[LAK ΔSCF on r2SCAN geometries] amorphous oxide with a metal composition of In:Ga:Zn = 5:1:3, O atom (neighbours Ga at 1.83 Å (which has 4 O), Zn at 1.96 Å (4 O), Zn at 2.05 Å (4 O), In at 2.48 Å (6 O); 2.5 Å from the defect) at interstitial H (charge -1; as H on metal; nearest metals In at 1.8 Å, Zn at 1.9 Å, In at 2.3 Å, Ga at 2.5 Å and Zn at 3.4 Å) (remark: not checked against measurements; a learned potential made the glass; usually not the lowest form at this charge; without the cell's charged background, about 0.2 eV higher per unit of positive charge): EB(O 1s) − ⟨EB(O 1s, defect-free film)⟩ = -0.14 eV
[harmonic transition-state theory on RPBE//rev-vdW-DF2] surface reaction HCOOH_ads → CHOH_ads + O_ads on single-crystal Co(0001) (remark: the barrier may be far too high, as the path may not begin at the reactant's lowest pose): log₁₀ of the forward rate constant kf (s⁻¹) at 200 °C = 0.3, log₁₀ of the forward rate constant kf (s⁻¹) at 300 °C = 2.3, log₁₀ of the forward rate constant kf (s⁻¹) at 400 °C = 3.7, log10 of the reverse rate constant in s⁻¹ at 300 °C, per site at unit coverages = 4.9, log10 γ at 300 °C, γ = reaction probability per gas-surface collision = -14.0